Simulation summary

r²SCAN gives Hf diffusing by the vacancy mechanism in Al3Ru2 (I4/mmm) (Al sublattice, paired with V_Al, rich limits at the elemental references or the onset of spontaneous vacancy formation, other compounds not considered) (remark: this method missed its lab check; a lower, disordered structure isn't counted; an upper bound; diffusion in real samples may be far faster) an activation energy of diffusion with equilibrium vacancies, Ru-rich of 3.50 eV and an activation energy of diffusion with equilibrium vacancies, Al-rich of 4.78 eV. RPBE + harmonic transition-state theory on rescaled r2SCAN geometries and vibrations predicts that diffusion of interstitial He in AlCTi2 (P6_3/mmc) (slowest axis ∥ [001]) (remark: not checked against measurements) has a log10 of the diffusion coefficient in m²/s at 100 °C of -58.7, a log10 of the diffusion coefficient in m²/s at 400 °C of -35.1, a log10 of the diffusion coefficient in m²/s at 800 °C of -24.2, an Arrhenius activation energy Ea of diffusion at 400 °C of 3.91 eV and a log10 D0 (D0 in m²/s, T = 400 °C) of -5.9. harmonic transition-state theory on RPBE//rev-vdW-DF2 predicts that the bond-breaking step SiH4* → SiH3* + H* on fluorine-precovered ruthenium (0001), 11.8 F nm⁻² (1.02 nm² surface supercell) (remark: the barrier may be too high, as the path starts above the reactants' lowest state; the layer rearranges into a higher form than its reference, and a lower one may exist; a lower path, on which other bonds change too, may exist; the barrier may be too low, as DFT didn't follow the whole path; any barrier to entering the layer is left out) has a log10 of the reactive sticking coefficient at 300 °C, neglecting site blocking by the layer of -13.8. one-shot HSE06 on r2SCAN+rVV10 orbitals and geometries predicts that an unsupported 6-cation-layer ZrO2 (-111) slab cleaved from the monoclinic P21/c phase (Sm-doped in the first subsurface cation layer, 2 Sm on Zr sites and 1 oxygen vacancy per 44 Å², unpassivated) (remark: not checked against measurements; includes a move of the O vacancy to the surface) has a samarium dissolution energy (bixbyite Sm2O3 in, monoclinic ZrO2 out) of 0.213 eV per Sm. transition-state theory on HSE06-D3(BJ)//r2SCAN+rVV10 predicts that the reaction O-H* + SiH3Me → O-SiH2Me* + H2 (first ligand exchange) on α-cristobalite SiO2(101) with 4.9 single silanols per nm² (1.63 nm² cell) (remark: r2SCAN+rVV10 missed its lab check on barriers) has a log10(k/s⁻¹) from the adsorbed state at 300 °C of -2.7 and a log10(k/s⁻¹) from the adsorbed state at 400 °C of -0.7. HSE predicts that the Ga-C pair (Ga(Al)–C(N)) in wurtzite AlN (charge 0, spin 1/2, about C1 symmetry, nucleus: N with 4 Al at 1.89 to 1.91 Å, 3.11 Å from the atom with the most spin) has an isotropic ¹⁴N hfcc of 5.51 MHz, an axial part b of the ¹⁴N hyperfine interaction (A∥ = a_iso + 2b) of 2.76 MHz, a CQ(¹⁴N) of 0.34 MHz, a η of 0.32, a spin density integrated over the atom's Voronoi cell of 0.049 electrons and a s-projected spin magnetization within the atom's PAW sphere of 0.003 electrons. harmonic transition-state theory on r2SCAN+rVV10//rev-vdW-DF2 predicts that the bond-breaking step HCOOH* → HCOO* + H* on iodine-precovered molybdenum (110), 5.3 I nm⁻² (1.12 nm² surface supercell) (remark: the same calculation in rev-vdW-DF2 missed its lab check on clean surfaces' barriers; the layer rearranges into a higher form than its reference, and a lower one may exist; any barrier to entering the layer is left out) has a log10 of the reactive sticking coefficient at 300 °C, neglecting site blocking by the layer of 0.0. r²SCAN predicts that N-site C (C(N)) in BN (F-43m) (total magnetization (μB): 0 for q = +1, 1 for q = 0) (remark: one charge would lose its carrier to a band; this method missed its lab check) has a transition level ε(+/0) measured from the VBM of -0.10 eV and a donor ionization energy (+/0) of 5.09 eV. HSE predicts that interstitial Mo in wurtzite GaN (P63mc) (charge +2, spin 1, about Cs symmetry, nucleus: N with 3 Ga at 1.93 to 1.96 Å and 1 Mo at 2.08 Å, 2.08 Å from the atom with the most spin) has a local p-channel spin population (PAW-sphere projection) of 0.081 electrons. ωB97M-V//r2SCAN+rVV10 predicts that the reaction As2(g) → As2* (adsorption of a growth species) on clean InP(111)A-2×2 (1.80 nm² cell) (remark: not checked against measurements) has an adsorption energy (negative values indicate binding) of -1.04 eV. HSE predicts that Ge-site Ni (Ni(Ge)) in rutile GeO2 (charge -2, spin 1, about D2h symmetry, nucleus: Ni with 6 O at 1.99 to 2.01 Å, part of the defect and with the most spin) (remark: transition-metal guests' couplings missed their lab check; much of the isotropic part may be the PAW potential's error; the orbital term is left out, and may be large) has an isotropic component of the nickel-61 hyperfine tensor of 72.7 MHz. optB88-vdW//rev-vdW-DF2 predicts that O adatoms on Al-terminated D023-ZrAl3(110) (1.47 nm² surface supercell) (remark: not checked against measurements; lies above a mixture of thinner and denser layers in rev-vdW-DF2) has a ΔEf per adsorbate at 4.1 nm^-2 vs. O2(g), mean of -4.46 eV and a ΔEf per adsorbate at 6.1 nm^-2 vs. O2(g), mean of -4.45 eV.